DFT results

## α-cristobalite SiO₂(101) slab bearing 4.9 single silanols (≡Si-OH) per square nanometer of surface, band of the bend of OH bonded to Si (the lower in wavenumber of 2 such; one mode per cell) at the reacting site before the step O-Ru(C5H5)* + H2O → O-Ru(OH)* + CpH (earlier: RuCp2 binds at O-H and loses Cp as CpH), 1.6 nm² cell
GGA-PBEsol results
remark: such values missed their lab check in r2SCAN+rVV10
harmonic normal-mode frequency: 982 1/cm